Calculated properties

- CaP2Zn2 in P-3m1, +1.5% uniaxial strain along [11-20]: DD-PBE0 calculated minimum direct band gap 1.510 eV